{"compound": "monoclinic Fr₄BiBr", "space_group": "C2/c, monoclinic", "method": "r2SCAN+rVV10", "field gradient Vzz (Bi) [×10²¹ V/m²]": 20.6, "field gradient's asymmetry (Bi)": 0.39, "quadrupole coupling size (Bi) [MHz]": 210, "highest NQR line (Bi) [MHz]": 34.6, "field gradient Vzz (Br) [×10²¹ V/m²]": -6.32, "field gradient's asymmetry (Br)": 0.04}